{"compound": "the Σ5 (670)/(9-20)[001] asymmetric tilt grain boundary in fcc Rh", "method": "r2SCAN", "distance from the center of the largest interstitial hole to the nearest nucleus [Å]": 2.20}
{"compound": "symmetric [1-100] tilt GB on the (22-43) plane in hcp Zr", "method": "r2SCAN", "remark": "r2SCAN puts another bulk phase lower; may depend on the cell's size; the boundary is a wide layer", "distance from the center of the largest interstitial hole to the nearest nucleus [Å]": 2.25}